Calculated properties

the gas-phase dissociative electron attachment e⁻ + TeH(NHtBu) → Te(NHtBu) + H⁻; r2SCAN-D4//ωB97X-D3(BJ) (remark: not checked against measurements); thermochemical onset at 0 K: 1.77 eV
gas-phase ion-pair formation e⁻ + NbEtF4 → NbEtF3⁺ + F⁻ + e⁻; CCSD(T)//ωB97X-D3(BJ) (remark: not checked against measurements); thermochemical onset at 0 K: 9.38 eV
gas-phase dissociative ionization e⁻ + YCl2(NEt2) → YCl2 + NEt2⁺ (rearranged) + 2 e⁻; B2GP-PLYP-D3(BJ)//ωB97X-D3(BJ) (remark: not checked against measurements); thermochemical onset at 0 K: 8.91 eV
gas-phase dissociative electron attachment e⁻ + GeF(hmds) → Ge(hmds)⁻ + F, hmds: bis(trimethylsilyl)amido; ωB97M-V//ωB97X-D3(BJ) (remark: not checked against measurements); thermochemical onset at 0 K: 4.79 eV
the gas-phase dissociative ionization e⁻ + Mo(C6H6)(CO) → Mo(C6H6) + CO⁺ + 2 e⁻; CCSD(T)//ωB97X-D3(BJ) (remark: not checked against measurements; some of this molecule's thresholds have a large triples correction); thermochemical onset at 0 K: 16.02 eV
gas-phase ion-pair formation e⁻ + Ni(OH)(iPr-amd) → Ni(OH)⁻ + iPr-amd⁺ (rearranged) + e⁻, iPr-amd: N,N'-diisopropylacetamidinato; r2SCAN-D4//ωB97X-D3(BJ) (remark: not checked against measurements; a ground state's spin is unsure); thermochemical onset at 0 K: 8.40 eV
gas-phase dissociative ionization e⁻ + Sc(SMe)3 → Sc(SMe)2 + SMe⁺ (rearranged) + 2 e⁻; PBE0-D3(BJ)//ωB97X-D3(BJ) (remark: not checked against measurements); thermochemical onset at 0 K: 11.75 eV
gas-phase dissociative ionization e⁻ + Hf(OMe)3(OSiMe3) → Hf(OMe)2(OSiMe3)⁺ (rearranged) + OCH3 + 2 e⁻; ωB97M-V//ωB97X-D3(BJ) (remark: not checked against measurements); thermochemical onset at 0 K: 10.70 eV
gas-phase dissociative ionization e⁻ + GaMe(Me-amd) → Ga(Me-amd)⁺ + CH3 + 2 e⁻, Me-amd: N,N'-dimethylacetamidinato; CCSD(T)//ωB97X-D3(BJ) (remark: not checked against measurements); thermochemical onset at 0 K: 8.63 eV
gas-phase dissociative ionization e⁻ + Mo(CO)5(thf) → Mo(CO)4(thf) + CO⁺ + 2 e⁻, thf: tetrahydrofuran; ωB97M-V//ωB97X-D3(BJ) (remark: not checked against measurements); thermochemical onset at 0 K: 15.58 eV
gas-phase dissociative electron attachment e⁻ + InCl2(hfac) → InCl2⁻ + hfac, hfac: hexafluoroacetylacetonato; r2SCAN-D4//ωB97X-D3(BJ) (remark: not checked against measurements); thermochemical onset at 0 K: 0.48 eV
gas-phase dissociative ionization e⁻ + Ge(hmds)(OH) → Ge(hmds) + OH⁺ + 2 e⁻, hmds: bis(trimethylsilyl)amido; B2GP-PLYP-D3(BJ)//ωB97X-D3(BJ) (remark: not checked against measurements); thermochemical onset at 0 K: 17.30 eV
dissociative electron attachment to gas-phase Cr(CO)5(OH2) producing Cr(CO)5⁻ and H2O; ωB97M-V//ωB97X-D3(BJ) (remark: not checked against measurements); thermochemical onset at 0 K: -1.17 eV
dissociative ionization of gaseous Pt(CO)3(NH3) to Pt(CO)2(NH3)⁺ + CO + 2e⁻ by electron impact; CCSD(T)//ωB97X-D3(BJ) (remark: not checked against measurements); thermochemical onset at 0 K: 8.02 eV
gas-phase dissociative ionization e⁻ + NiH(dmamp) → Ni(dmamp) + H⁺ + 2 e⁻, dmamp: 1-dimethylamino-2-methyl-2-propoxo; r2SCAN-D4//ωB97X-D3(BJ) (remark: not checked against measurements); thermochemical onset at 0 K: 16.61 eV
gas-phase dissociative ionization e⁻ + PH(NEtMe)2 → PH(NEtMe) + NEtMe⁺ (rearranged) + 2 e⁻; CCSD(T)//ωB97X-D3(BJ) (remark: not checked against measurements); thermochemical onset at 0 K: 8.11 eV